Task: estimate the PBEsol result for V₄InAlC₂ (P-6m2, #187) (at 3 GPa).
Answer: volume 12.2 Å^3/atom